Computed values

Ge(100)(2×1) with two H atoms per dimer (one on each Ge), etch step (*Ge)Ge(OH)3 + H2O(g) + NH3(g) → *GeH + Ge(OH)4(g) + NH3(g) (H2O breaking the last Ge-Ge back bond, with NH3 as the proton's relay; once the site has reacted with 2 H2O), in-plane cell area of 1.28 nm² by HSE06-D3(BJ)//r2SCAN+rVV10 (remark: not checked against measurements) -> coadsorption energy E_coads of both reactant molecules (negative = bound) -1.02 eV
gas-phase protolysis Ni(CH2CHCH2)Cp + HBr → NiCpBr + CH3CHCH2 by transition-state theory with Eckart tunneling on ωB97M-V//ωB97X-D3(BJ) (remark: this method missed its lab check on rates; needs a change of spin, so may be far slower; another path, which needs no crossing of spins, may set the rate) -> base-10 logarithm of the bimolecular rate constant in cm³ molecule⁻¹ s⁻¹ for the triplet path at 100 °C in the high-pressure limit -21.0, base-10 logarithm of the bimolecular rate constant in cm³ molecule⁻¹ s⁻¹ for the triplet path at 200 °C in the high-pressure limit -19.0, base-10 logarithm of the bimolecular rate constant in cm³ molecule⁻¹ s⁻¹ for the triplet path at 300 °C in the high-pressure limit -17.6, base-10 logarithm of the bimolecular rate constant in cm³ molecule⁻¹ s⁻¹ for the triplet path at 400 °C in the high-pressure limit -16.7
amorphous In-Zn oxide (In:Zn = 1:5), O atom (bonded to 1 In and 3 Zn; 2.40 Å from the defect) at interstitial H (charge -1; as H on metal; nearest metals Zn at 1.6 Å, Zn at 1.8 Å, Zn at 2.2 Å, Zn at 3.3 Å and Zn at 3.3 Å) by DFT (r2SCAN) (remark: such values missed their lab check; a learned potential made the glass; usually not the lowest form at this charge; includes a lasting rearrangement of the glass) -> C_Q(¹⁷O) 2.39 MHz, electric field gradient asymmetry parameter 0.70
a-In–Ga–Zn–O with cation ratio In:Ga:Zn = 4:1:1, In atom (bonded to 6 O; 2.76 Å from the defect) at interstitial H (charge +1; as a hydroxyl; nearest metals In at 2.5 Å, In at 2.5 Å, In at 2.8 Å, In at 3.0 Å and In at 3.3 Å) by HSE06 on r2SCAN geometries (remark: such values missed their lab check, which had only other elements; a learned potential made the glass) -> quadrupole coupling constant C_Q of ¹¹⁵In 201 MHz